Calculated properties

PdAg3Pt8Ge4 (#8)
functional: HISS+SOC
computed energy band gap: 0.00 eV